vanadium(II) oxide in C2/m, #12 by r2SCAN+U => incompressibility 184 GPa
Mg3Zr4N7 in Cmmm, #65 by r2SCAN+rVV10, from the optical spectrum => Drude plasma frequency 2.99 eV
KTlIn2TeSe3 in C2, #5 by r2SCAN+rVV10 => net spin moment 0.00 μ_B/atom
Ag3SeS2 in I-4m2, #119 by r2SCAN meta-GGA => atomic volume 23.5 Å³/atom
(0 0 1) Aurivillius-phase CBTi surface in Cmc21, #36 by r2SCAN meta-GGA => specific surface energy 0.86 J m⁻²
ZnSn2O5 in Pmn21 by HSE06 hybrid DFT => computed bandgap energy 3.00 eV
GaSn2Ge2 in I-4, #82 by r2SCAN+rVV10 => ωp (E ∥ a) 7.35 eV, intraband plasma frequency for b-axis polarisation 7.35 eV, c-axis plasma energy ħω_p 7.85 eV, plasma frequency maximized over polarization directions 7.85 eV
WSi4As2P4 in P21/m by rev-vdW-DF2 => net spin moment 0.00 μ_B/atom
Dy3ScAlS7 in P63, #173 by r2SCAN+rVV10 (remark: 4f moments left out) => net spin moment 0.00 μ_B/atom
SiO(SeO3) in P21/c, #14 by HSE06 hybrid DFT => computed lowest direct bandgap 5.92 eV
Zn2NOF5 in P31m, #157 by HSE06+D3 => atomic volume 13.6 Å³/atom
HgGa2Si6Se2 in R-3m by TASK => computed smallest vertical gap minus fundamental gap at the TASK level 0.53 eV
(01-15) CaMg3Cu20CdZn15 surface in R3m, #160 by r2SCAN meta-GGA => specific surface energy 1.05 J m⁻²
(0 1 1) caesium orthovanadate surface in Pnma, #62 by r2SCAN meta-GGA => specific surface energy 0.25 J m⁻²
La3BiThSbHO3 in Pmm2, #25 by r2SCAN meta-GGA => theoretical density 7.88 g/cc, decomposition energy (negative if stable) 31 meV/atom, atomisation energy per atom 5.86 eV per atom
orthorhombic GeS in Pnma by PBEsol, with HSE06's band energies => acoustic-phonon contribution to the hole resistivity, to the nearest 5% 40 %, hole transport relaxation time τh 9 fs, mobility of holes along the most favourable axis, computed using full matrix elements 26 cm²/Vs, thermopower magnitude at a hole density of 10¹⁸ cm⁻³ from the same model 470 μV/K, m*_DOS,h (HSE06 bands) 1.16 mₑ, product of the hole mobility and the 3/2 power of the relative DOS effective mass 20 cm²/Vs
Ti2SnO6 in C2/m, #12 by B3LYP => computed lowest direct bandgap 4.23 eV, computed band-gap energy (incl. SOC) 4.16 eV, theoretical density 4.80 g/cc, decomposition energy (negative if stable) 69 meV/atom
TlIn8Pb2 in I4/mmm, #139 by r2SCAN meta-GGA => ΔHf 0.01 eV per atom
BaCu2Zn9 in I41/amd, #141 by r2SCAN meta-GGA => ξ_clean (r²SCAN) 5298 nm, r2SCAN London penetration depth λL in the clean limit 60 nm, r2SCAN product λ⟨ω²⟩ of EPC constant and mean square phonon frequency 77 meV², ω_log (r2SCAN) 12.8 meV
CaLa2Te4 in I-42d, #122 by r2SCAN+rVV10 => κph,a (300 K, r2SCAN BTE) 0.98 W/mK, b-axis lattice thermal conductivity at 300 K from the Boltzmann transport equation with r2SCAN 0.98 W/mK, lattice thermal conductivity along the c axis at 300 K (BTE, r2SCAN) 1.01 W/mK, Λ at κ_cum/κL = 0.5 (r2SCAN phonon BTE, 300 K) 9.1 nm, isotopically pure average lattice thermal conductivity at 300 K (r2SCAN, BTE) 1.00 W/mK, r2SCAN BTE 4ph share of heat-carrying phonon scattering at T = 300 K 12.8 %
Cu2MgIn2S5 in Cm, #8 by strained cells' stresses (r2SCAN) => AMSET input longitudinal modulus 103 GPa
Cu6AgZn6 in I4/mmm, #139 by r2SCAN meta-GGA => ΔHf -0.09 eV per atom
SrPbHf2O6 in Pmn21 by r2SCAN meta-GGA => electronic part of the relative permittivity at the r²SCAN level 4.87
Mn2SbTe in P-6m2, #187, double counting: fixed, bands: r2scan, kelvin: 600, wavelength: 5000 by r2SCAN+DMFT at 600 K with no U on the anions and a fixed double counting => band gap in the paramagnetic state (DMFT optics) 0.0 eV, DMFT-calculated reflectivity R at λ = 5000 nm 79 %, optical absorption coefficient α at λ = 5000 nm (DMFT) 21.0 per μm, ratio of DMFT to DFT optical spectral weight up to 0.5 eV 73 %, DMFT solar absorptance of a flat surface 44 %, light transmittance τv (metal film, thickness 10 nm, DMFT) 31 %